[HSE06 hybrid DFT] Sc4Y3N7 in R3m: computed minimum vertical band gap = 1.712 eV
[vdW-DF-cx] palmierite-type strontium orthovanadate, -3% isotropic strain within the (10-10) plane: computed minimum vertical band gap = 3.809 eV; vs expt.: unstrained Sr3V2O8 (rhombohedral, R-3m): optical gap 3.85 eV (fundamental absorption boundary, optical absorption)
[DD-r2SCANH] KScS2 in R-3m, rhombohedral: computed minimum vertical band gap = 4.150 eV
[HSE06 hybrid DFT] AgCuZnGeTe4 in I-4, tetragonal (remark: doubtful): computed minimum vertical band gap = 0.340 eV
[mBEEF] Cd3ZnSe4 in R3m, rhombohedral: computed minimum vertical band gap = 1.286 eV
[PBE0-1/3] Ba6Te2S3Se in C2, monoclinic: computed minimum vertical band gap = 3.969 eV
[DFT (PBEsol)] Ti2Rh2AsP in P-4m2, on the lattice of Zr2Rh2AsP: computed minimum vertical band gap = 0.761 eV
[GLLB-SC] Li2InGaTe4 in I-4, tetragonal, at a pressure of 8 GPa: computed minimum vertical band gap = 3.047 eV
[HSE06+D3] silver(I) tricyanomethanide in Ima2, orthorhombic: computed minimum vertical band gap = 4.906 eV
[HSE06 hybrid DFT] SrHfF6 in Fm-3m, cubic, with the lattice vectors of CaHfF6: computed minimum vertical band gap = 9.601 eV
[r2SCAN meta-GGA] Cu4SiGeS6 in Cm, monoclinic (remark: doubtful: the gap is so narrow that the bands may be crossed or inverted): computed minimum vertical band gap = 0.115 eV
[DFT (PBEsol)] InAl2N3 in I-4m2, tetragonal, uniaxially strained by -1.5% along [110]: computed minimum vertical band gap = 1.687 eV